Calculations on InSb2Te2Se2 in P2/m with r2SCAN+D3(BJ) yield an electronic density of states near the Fermi level (within about 0.4 eV) of 0.333 states/eV per atom. With DFT (r2SCAN), we obtain for a neutral missing germanium atom (next to 4 Si) in ordered Ge1.5Si3.5C in Cm (36 atoms per supercell) an electronic density of states near the Fermi level (within about 0.4 eV) of 0.097 states/eV per atom. Calculations on calcium-site lanthanum in CaAl4 in I4/mmm (1 of 9 replaced) with BEEF-vdW yield an electronic density of states near the Fermi level (within about 0.4 eV) of 0.365 states/eV per atom. Calculations on Ti3Ir2NiInAl2 in Amm2 with BLYP yield an electronic density of states near the Fermi level (within about 0.4 eV) of 0.474 states/eV per atom. Calculations on a neutral missing titanium atom in ZrTi2N3 in I4/mmm (30 atoms per supercell) with DFT (PBEsol) yield an electronic density of states near the Fermi level (within about 0.4 eV) of 0.301 states/eV per atom. With HSE03, we obtain for a neutral S vacancy in Zr3N2S in P63/mmc (48-atom cell) an electronic density of states near the Fermi level (within about 0.4 eV) of 0.300 states/eV per atom. Calculations on TaNb5Mo6 in C2/m with DFT (PBEsol) yield an electronic density of states near the Fermi level (within about 0.4 eV) of 0.687 states/eV per atom. Calculations on a neutral missing vanadium atom in VMo in Fd-3m (32 atoms per supercell) with OFR2 yield an electronic density of states near the Fermi level (within about 0.4 eV) of 0.946 states/eV per atom. With hybrid DFT (HSE06), we obtain for yttrium-site scandium (next to 1 Bi, 2 P and 3 Te) in Y6BiP2Te3 in P-1 (1 of 18 replaced) an electronic density of states near the Fermi level (within about 0.4 eV) of 0.279 states/eV per atom. With DFT (r2SCAN), we obtain for Ba6Mg6In4GaGe in P-62m (remark: doubtful: it relaxed to a cell whose proportions differ from the given one's by over 8%) an electronic density of states near the Fermi level (within about 0.4 eV) of 0.643 states/eV per atom, a Voigt–Reuss–Hill shear modulus of 13.07 GPa, a Young's modulus E in the Hill approximation of 33.91 GPa, an elastic constant C11 of 35.96 GPa, an elastic constant C12 of 20.70 GPa and an elastic constant C13 of 24.01 GPa. With DFT (r2SCAN), we obtain for iron-site chromium (next to 4 Co, 4 Fe and 4 Pd) in Fe5Co2Pd2Ni in P4/mmm (10% Cr-doped) (remark: doubtful: it relaxed to a cell whose proportions differ from the given one's by over 8%) an electronic density of states near the Fermi level (within about 0.4 eV) of 0.668 states/eV per atom, an electron spin polarization in an energy window around E_F of -36.48 %, a M_tot per cell of 40.63 μB and a largest on-site spin moment of 3.256 μB. Calculations on H substituting for O in Zr3O in R-3c (1 in 8) with DFT (r2SCAN) yield an electronic density of states near the Fermi level (within about 0.4 eV) of 0.566 states/eV per atom.